Computed values

## stannite-type Cu2ZnGeS4, Cu-site Ru (RuCu), 1 out of 8
PET-OMat-S (machine-learned potential) results
substitution energy: 2.20 eV

## WRhPtNi (I-4m2, No. 119), Pt-site Cu (CuPt), 1 out of 8
DFT (r2SCAN) results
substitution energy: 1.11 eV

## Zn2Si3O8 (C2/m), S substituting for O (site 1 of 4), 1 in 24
vdW-DF-cx results
remark: doubtful: it includes the strain energy of another functional's geometry
substitution energy: 2.98 eV

## Ba2PtZn2 (C2/m, No. 12), Pt-site Pd (PdPt), 1 out of 6
DFT (LDA) results
remark: doubtful: it includes the strain energy of another functional's geometry
substitution energy: 0.45 eV

## RuCu3Al6 (P3m1), Sn substituting for Al (site 3 of 6), 1 in 24
SG4 results
remark: doubtful: it includes the strain energy of another functional's geometry
substitution energy: 0.48 eV

## Al4NP3 (Amm2, No. 38), Al-site Zn (ZnAl) (next to 4 P), 1 out of 24
DFT (LDA) results
remark: doubtful: it includes the strain energy of another functional's geometry
substitution energy: 1.50 eV

## W2S2SeTe (P3m1, No. 156), Te-site Bi (BiTe) (site 2 of 2), 1 out of 6
rVV10 results
substitution energy: 1.03 eV

## Ca2Rh4GaSn3 (C222, No. 21), Sn-site Bi (BiSn) (4-fold site), 1 out of 9
rMS-RPBEl results
remark: doubtful: it includes the strain energy of another functional's geometry
substitution energy: 0.78 eV

## La2FeSnO6 (R-3, No. 148), La-site Y (YLa), 1 out of 6
DFT (r2SCAN) results
remark: not the ground state
substitution energy: 0.25 eV

## BaZrO3 (Imma), Bi substituting for Zr, 1 in 8
DFT-PBEsol results
substitution energy: 8.08 eV

## BaAs2 (Pc, No. 7), As-site Sb (SbAs) (site 4 of 6), 1 out of 24
DFT-PBEsol results
substitution energy: 0.23 eV

## famatinite-type Cu3SbSe4, Cu-site Te (TeCu) (site 2 of 2), 1 out of 12
DFT-PBEsol results
substitution energy: 1.43 eV

## Rb2InBiBr6 (R3, No. 146), Rb-site Ba (BaRb) (site 1 of 2), 1 out of 6
hybrid DFT (HSE06) results
remark: doubtful: it includes the strain energy of another functional's geometry
substitution energy: -0.47 eV

## Cd4HgS3Se2 (Cm, No. 8), Cd-site Cu (CuCd) (next to 4 Se), 1 out of 12
mBEEF results
remark: doubtful: it includes the strain energy of another functional's geometry
substitution energy: 1.62 eV

## monoclinic Y2O3, O-site Si (SiO) (site 3 of 5), 1 out of 27
DFT-PBEsol results
substitution energy: 10.14 eV

## Li4MoO5 (P-1, No. 2), O-site P (PO) (site 2 of 5), 1 out of 20
DFT (r2SCAN) results
substitution energy: 7.05 eV

## Hf4Zr3Ti (Pmn2_1, No. 31), Zr-site W (WZr) (site 1 of 2), 1 out of 12
DFT-PBEsol results
substitution energy: 1.18 eV

## CdHg2STe2 (Imm2, No. 44), Hg-site Ga (GaHg) (next to 4 Te), 1 out of 10
DFT (r2SCAN) results
substitution energy: 0.00 eV

## PtPd2Ge4 (R-3m, No. 166), Pt-site Ni (NiPt), 1 out of 4
hybrid DFT (HSE06) results
remark: doubtful: it includes the strain energy of another functional's geometry
substitution energy: 0.85 eV

## Zr2CoNiSb2 (Fdd2, No. 43), Co-site Rh (RhCo), 1 out of 4
DFT-PBEsol results
substitution energy: -0.44 eV

## CaZnIn (P31m, No. 157), Zn-site Ag (AgZn), 1 out of 9
PET-OMat-S (machine-learned potential) results
substitution energy: -0.12 eV

## TaS2 (R-3m, No. 166), Ta-site Al (AlTa), 1 out of 8
DFT (LDA) results
remark: doubtful: it includes the strain energy of another functional's geometry
substitution energy: 0.90 eV

## ScAlTiO5 (Cmc21), S substituting for O (site 4 of 5), 1 in 30
SevenNet-0 (machine-learned potential) results
substitution energy: 3.40 eV

## BaCu2O2 (I4_1/amd, No. 141), Ba-site Y (YBa), 1 out of 6
hybrid DFT (HSE06) results
substitution energy: 0.08 eV